Computed values

gas-phase reaction SiF3(SMe) → SiF3 + SMe by a collision-limit estimate on r2SCAN-D4//PBE0-D3(BJ) (remark: not checked against measurements) => log₁₀ of the upper-bound high-pressure-limit rate coefficient in s⁻¹ at 200 °C -22.4, log₁₀ of the upper-bound high-pressure-limit rate coefficient in s⁻¹ at 300 °C -15.2, log₁₀ of the upper-bound high-pressure-limit rate coefficient in s⁻¹ at 400 °C -10.2
clean (0001) surface of ruthenium, C atom (bonded to H, C and S, and to Ru of the surface; one of 2 alike) of intact adsorbed thiophene, coverage 0.99 per nm² by r2SCAN ΔSCF on r2SCAN+rVV10 geometries (remark: not checked against measurements; at best metastable, as a reacted form is lower) => core-level C 1s binding-energy shift (relative to C bonded to H, C and S in gaseous thiophene, after adding the adsorbate-free surface's work function) -1.22 eV, initial-state part of the C 1s shift (relative to C bonded to H, C and S in gaseous thiophene, after adding the adsorbate-free surface's work function) 1.70 eV, final-state (screening) part of the C 1s shift (relative to C bonded to H, C and S in gaseous thiophene, after adding the adsorbate-free surface's work function) -2.92 eV
β-gallia, nearest-neighbor Al$_{\mathrm{Ga}}$–O$_{\mathrm{i}}$ pair, charge -1, spin 1/2, on the Ga site with 6 O at a mean 2.00 Å, about C1 symmetry, nucleus: Ga with 5 O at 1.86 to 1.99 Å, 1.99 Å from the atom with the most spin by HSE06 (remark: this charge is never the stable one; the isotropic part lacks core polarization) => A$_{iso}$(⁶⁹Ga) -81.5 MHz, ⁶⁹Ga anisotropic hyperfine parameter b (A∥ = a + 2b) -1.37 MHz
bare amorphous InGaZnO$_4$ substrate, surface Ga atom (bonded to 3 O, and to C of the adsorbate; 1.9 Å below the adsorbate-free surface's top heavy atom) beside intact adsorbed hexafluorobutadiene, coverage 0.86 per nm² by PBEsol ΔSCF on r2SCAN+rVV10 geometries (remark: its lab check passed, but had no case like this; one small patch, and a learned potential made the glass; a bond of the surface opens) => ΔE$_B$(Ga 2p3/2) relative to the substrate line -0.11 eV